Calculated properties

Pb$_2$CN$_2$BrCl (Cm) was studied in Hartree-Fock (remark: doubtful: it includes the strain energy of another functional's geometry), where its energy of mixing from Pb2CN2Cl2 and Pb2CN2Br2 in the C2/m structure equals -0.208 meV/atom.